DFT results

| formula | space group | system | theory | remark | result |
|---|---|---|---|---|---|
| Si0.5Ge0.5(100)-(2×1) with one H per dimer atom | - | etch step H(g) → H (on the site's own Si), with the surface's Ge-Si parted (the first reaction of H• near the Si-Ge dimer bond of (*Ge)(*GeH)(*Si)SiH), initial Si site coordination: 1 H at 1.49 Å + 1 Si at 2.36 Å + 2 Ge at 2.40/2.45 Å, A_cell = 1.22 nm² | HSE06-D3(BJ)//r²SCAN+rVV10 | not checked against measurements; one random arrangement of the alloy | E(product) − E(separated reactants) -1.02 eV |
| freestanding anatase-phase (I41/amd) TiO2 nanosheet with (100) faces and 3 cation layers | - | adsorbate-free | r²SCAN+rVV10 | not checked against measurements; it may have no barrier to the lower form; only metastable | γ_surf (mean of both faces) 1.0 J m-2; relative energy (vs. this slab's lowest-energy structure found) 6 meV per cation; magnitude of the vacuum potential step across the slab 0.00 eV |
| 4H-SiC (000-1) surface with the remaining sites H-covered | - | reaction SiCl3CH3(g) → SiCl2CH3* + Cl* (dissociative adsorption) at two neighbouring top atoms (bare C and bare C), 0.98 nm² simulation cell | r²SCAN+rVV10 | - | r(Si-C), bond formed, in the product geometry 1.89 Å; r(Cl-C), bond formed, in the product geometry 1.83 Å |
| NH2 adsorbed on β-Si3N4(0001) with 6.0 NH2 and 6.0 NH per nm² | - | undissociated, 0.67 molecules/nm² | r²SCAN+rVV10 | not checked against measurements | energy of adsorption, negative when adsorption is favorable -0.32 eV |
| amorphous InGaZnO4 with a low mass density of 5.24 g cm⁻³ | - | Zn atom (bonded to 4 O; to 5 O without the defect; 3.73 Å from the defect) at an O vacancy holding two H (charge +2; as one H on metal and a hydroxyl; the missing O was bonded to 2 In and 1 Ga; nearest metals Ga at 1.8 Å, In at 2.3 Å, In at 2.4 Å, Ga at 3.2 Å and In at 3.4 Å) | LAK on r²SCAN geometries | such values missed their lab check; a learned potential made the glass | nuclear quadrupole coupling constant C_Q of ⁶⁷Zn 17.0 MHz |
| amorphous Al2O3 with 7.2 OH per nm² | - | reaction O-H* + MoOCl4 → O-MoOCl3* + HCl at a full inhibitor layer of ethanol (bound by EtOH + OH* → C2H5O* + H2O; 5.4 per nm²), 1.11 nm² cell | r²SCAN+rVV10 | not checked against measurements; one patch of a glass that a learned potential made; the slab has a lower form | energy of the adsorbed products relative to the separated reactants -0.69 eV |
| otherwise H-passivated Si(001)-(2×1) surface | - | band of the scissor of GeH2 bonded to two Si (one mode per cell) at the reacting site before the step Cl* + H* → HCl(g) (with one atom from each of two neighbouring top atoms that aren't dimerised (SiH-Cl and GeH-H); each site atom also has an outer H), slab model with a cell area of 2.4 nm² | rev-vdW-DF2 | not checked against measurements | IR band intensity per simulation cell (electric field along the surface normal) 14 km/mol |
| amorphous multicomponent oxide with In, Ga and Zn cations in a mole ratio of 5:1:6 | - | O atom (neighbours Zn at 2.05 Å (which has 4 O), In at 2.30 Å (5 O), In at 2.33 Å (5 O); H at 0.972 Å; 0.97 Å from the defect) at an O vacancy holding two H (charge +1; as one H on metal and a hydroxyl; the missing O was bonded to 2 In and 1 Ga; nearest metals Ga at 1.9 Å, In at 2.4 Å, In at 2.5 Å, Zn at 3.2 Å and Zn at 3.7 Å) | HSE06 on r²SCAN geometries | a learned potential made the glass; this form is never the stable one in HSE06 | atomic s spin population ρ_s in the PAW sphere 0.004 electrons; p contribution to the atom's net spin in its projector augmented-wave (PAW) sphere 0.035 electrons |
| Cu2O (red copper oxide) | Pn-3m | H at an interstitial site next to H at an interstitial site, charge 0, C1 symmetry, local vibrational mode: the 3rd highest of 6 found about its light atoms | DFT-r2SCAN | the structure may be metastable in r2SCAN; the defect has a further local mode, which wasn't calculated | Δω_harm (H → D at both defect H atoms) -356.4 cm-1; harmonic H/D frequency ratio with both H atoms of the defect replaced by D 1.396 |
| dissociation step *CHCCC → *CHC + *C2 on the (321) facet of Mo | - | - | r²SCAN+rVV10//rev-vdW-DF2 | the same calculation in rev-vdW-DF2 missed its lab check | activation energy from the adsorbed reactant 0.38 eV |
| loss of NH2 from ZnH(NH2) to give ZnH in the gas phase | - | - | B2GP-PLYP-D3(BJ)//ωB97X-D3(BJ) | not checked against measurements | BDE(0 K) 3.60 eV |
| conversion of RhF6* + Al* to RhF5* + AlF* over RhAl(110) with a mixed Al–Rh termination | - | - | RPBE//rev-vdW-DF2 | this method puts whole depositions too far uphill | reaction energy with each species adsorbed separately -4.83 eV |
| La,Al-codoped t-Hf0.5Zr0.5O2 (P42/nmc) with 6.25% La and 6.25% Al on the cation sublattice and 3.12% of O sites vacant for charge compensation | - | cell and ions relaxed to zero stress, single Hf14Zr14La2Al2O62 SQS cell | DFT-PBEsol | not checked against measurements; the tetragonal cell is distorted, and is tetragonal only on average | one third of the trace of the optical dielectric tensor 5.18 |
| pristine TiN(100) | - | C atom (bonded to 2 H and 2 C; one of 2 alike) of intact adsorbed (benzene)(1,3-cyclohexadiene)ruthenium, adsorbed at a surface density of 0.86 × 10¹⁴ per cm² | r²SCAN ΔSCF on r²SCAN+rVV10 geometries | not checked against measurements; partly dissociated, with a bond stretched by over 18% | initial-state part of the C 1s shift (relative to C bonded to 2 H and 2 C in gaseous Ru(C6H6)(chd), after adding the adsorbate-free surface's work function) 0.18 eV |
| Cu(111) (clean) | - | band of the wag of CH2 bonded to C and S (mixed with the rock of CH3 bonded to C; one mode per cell) at the reacting site after the step EtSH → SEt* + H* (EtSH dissociates at a bond to H), slab model with a cell area of 0.9 nm² | DFT-PBEsol | such values missed their lab check in r2SCAN+rVV10; the product may have lower forms | harmonic vibrational frequency 1188 cm-1 |
| Rb2Hg7 intermetallic | P-3m1 | r2SCAN lattice parameters and atomic positions | r²SCAN + Boltzmann transport with a constant mean free path | this method missed its lab check; the bands' parts of the mean Hall coefficient nearly cancel, so unequal scattering could change even its sign | apparent carrier density 1/(e·abs(⟨R_H⟩)) at 295 K 2.87 ×10²² cm⁻³; Hall mobility at 295 K normalized to a 1 nm mean free path 0.764 cm2/V·s |
| one Bi atom on free-standing pristine monolayer 1T-SnS2 | - | where it lands, in a periodic sheet of 48 atoms | r²SCAN+rVV10 | the spin state depends on the k-mesh | highest occupied molecular orbital (HOMO) energy with respect to the vacuum on the atom's side of the sheet -5.29 eV; absolute LUMO level on the vacuum scale, atom side -5.19 eV |
| the reaction AlBr2Cl* → AlBrCl* + Br* on Al-terminated Al3Ti(110) | - | - | rev-vdW-DF2 | - | Al-Br bond length in the transition state (breaking bond) 3.06 Å; rigid-slab imaginary frequency at the first-order saddle point, given as a positive number 47 cm-1; q_Bader(ads) at the TS -1.40 e; ZPE correction to E_a,fwd -0.01 eV |
| amorphous multicomponent oxide with In, Ga and Zn cations in a mole ratio of 1:3:2 | - | Ga atom (neighbours O at 1.83, 1.84, 1.85 and 1.89 Å; nearest metal Ga at 3.12 Å; 6.7 Å from the defect) at an O vacancy holding one H (charge 0; as H on metal; the missing O was bonded to 1 In, 1 Ga and 2 Zn; nearest metals Ga at 1.6 Å, Zn at 1.9 Å, In at 2.6 Å, Zn at 2.6 Å and Zn at 3.6 Å) | LAK on r²SCAN geometries | a learned potential made the glass; it may ionize in a larger cell; this form is never the stable one in HSE06 | atomic s spin population ρ_s in the PAW sphere 0.003 electrons; p contribution to the atom's net spin in its projector augmented-wave (PAW) sphere 0.002 electrons; atomic d spin population ρ_d within the PAW radius 0.000 electrons |
| Si–N bond cleavage in Si(NHSiH3)(NH2)2-NHSiH3 (silicon nitride cluster model) via acid hydrolysis with aqueous H3O⁺ | - | 3 added explicit waters, c(etchant) = 1 mol/L, along the associative path | ωB97M-V/SMD//B3LYP-D4 | this method missed its lab check | Gibbs free energy of the fourth intermediate (adduct) relative to the separated reactants at 25 °C -37.6 kJ/mol; free-energy difference at 25 °C (fifth transition state, with Si–N cleavage, minus separated reactants) -27.7 kJ/mol; product-complex free energy at 25 °C, referenced to the free reactants -96.0 kJ/mol |
| a free-standing (111) film of 10 cation layers cut from polar orthorhombic (Pca21) ZrO2 | - | polar axis c, bare | r²SCAN+rVV10 | the same calculation in HSE06 missed its lab check; the k-mesh can miss a band edge | bulk-referenced ionization potential of the positively polarized surface 5.76 eV; bulk-based ionization potential (IP) of the negative polar face 9.06 eV |
| elementary step Al(N(CH3)2)2* + RuCl2(CO)3* → Al(N(CH3)2)2Cl* + RuCl(CO)3* over RuAl(100) with Al termination | - | - | harmonic transition-state theory on RPBE//rev-vdW-DF2 | close to its periodic image, so may depend on the cell's size; a lower path, on which other bonds change too, may exist; a lower minimum lies just before the saddle | log₁₀(k_1/s⁻¹), forward step, per site with θ = 1 for each adsorbed reactant, T = 200 °C 7.6; log₁₀(k_1/s⁻¹), forward step, per site with θ = 1 for each adsorbed reactant, T = 300 °C 8.4; log₁₀(k_1/s⁻¹), forward step, per site with θ = 1 for each adsorbed reactant, T = 400 °C 9.0 |
| HfCl3⁺ + NiPr2 + 2e⁻ channel in electron ionization of gas-phase HfCl3(NiPr2) | - | - | r²SCAN-D4//ωB97X-D3(BJ) | not checked against measurements | thermodynamic threshold energy at 0 K 11.87 eV |
| SnHI2⁻ formation by electron attachment to gas-phase SnHI3 with loss of a neutral iodine atom | - | - | r²SCAN-D4//ωB97X-D3(BJ) | not checked against measurements | thermodynamic threshold energy at 0 K -0.85 eV |
| CH2NCH2 adsorbed on Ni/Si-terminated NiSi(111) | - | - | RPBE//rev-vdW-DF2 | the same calculation in rev-vdW-DF2 missed its lab check | formation energy referenced to gas-phase CH4, NH3 and H2 2.30 eV |
| T-phase (P42/nmc) Hf0.5Zr0.5O2 (001) film with 6 layers of metal ions and vacuum on both sides | - | bare slab biaxially strained by -1.5%, Hf and Zr on alternating cation planes, indices based on a 3.6 × 3.6 × 5.2 Å unit cell | HSE06 on r²SCAN+rVV10 geometries | not checked against measurements; the k-mesh can miss a band edge | bulk-referenced electron affinity (average of the two surfaces) 2.91 eV |
| amorphous multicomponent oxide with In, Ga and Zn cations in a mole ratio of 5:1:3 | - | O atom (bonded to 1 In, 1 Ga and 2 Zn; 2.67 Å from the defect) at interstitial H (charge -1; as a hydroxyl; nearest metals Ga at 2.4 Å, In at 2.4 Å, In at 2.7 Å, Ga at 2.9 Å and In at 2.9 Å) | HSE06 on r²SCAN geometries | such values missed their lab check; a learned potential made the glass; the structure isn't a minimum in HSE06; metals trap two of the electrons, and in HSE06 such forms are almost never as stable as charge +1; includes a lasting rearrangement of the glass | ¹⁷O quadrupole coupling C_Q (eQV_zz/h) 3.19 MHz |
| gaseous Rh(EtCp)(CO)2 | - | name: dicarbonyl(ethylcyclopentadienyl)rhodium | ωB97M-V//ωB97X-D3(BJ) | not checked against measurements | vertical ionization potential 7.45 eV; adiabatic ionization potential 7.08 eV; adiabatic electron affinity EA_ad 0.42 eV; vertical photodetachment energy of the anion 1.25 eV |
| Sn on S's site in free-standing monolayer SnS (puckered) | - | - | r²SCAN+rVV10 | the same atoms are lower as another defect; an unsure charge correction; such values missed their lab check | ε(+2/+1) − E_v 0.31 eV; E_c − ε(+2/+1) 1.56 eV; ε(+2/+1) vs. vacuum -4.64 eV |
| amorphous In-Ga-Zn oxide (In:Ga:Zn = 3:1:1) | - | O atom (bonded to 2 In and 2 Zn at 2.01 to 2.25 Å), defect-free, quenched sample 4 | HSE06 on r²SCAN geometries | such values missed their lab check; a learned potential made the glass | ¹⁷O quadrupole coupling C_Q (eQV_zz/h) 4.14 MHz |
| amorphous HfO2 with 6.7 OH/nm² | - | HfCl4 adsorbed on a full inhibitor layer of trimethoxy(phenyl)silane (bound by SiPh(OMe)3 + H* → SiC8H11O2* + CH4O; 2.5 per nm²), 1.19 nm² supercell, gas pressure 10 Pa | transition-state theory on HSE06-D3(BJ)//r²SCAN+rVV10 | not checked against measurements; one patch of a glass that a learned potential made; with estimated vibrations | log10 θ_mol,eq (fractional, non-reactive) at 250 °C -4.8 |
| bare W(110) slab | - | isopropoxodimethylaluminium adsorbed on a full inhibitor layer of acetylacetone (enol) (bound by Hacac → C5H7O2* + ½ H2; 2.7 per nm²), less one molecule per cell,, 1.48 nm² periodic slab model | transition-state theory on optB88-vdW//r²SCAN+rVV10 | not checked against measurements; with estimated vibrations | Arrhenius desorption activation energy of the intact molecule at 250 °C 2.20 eV; log10 of the molecular desorption rate constant in s⁻¹ at 150 °C -6.4; log10 of the molecular desorption rate constant in s⁻¹ at 250 °C -1.3; log10 of the molecular desorption rate constant in s⁻¹ at 350 °C 2.1 |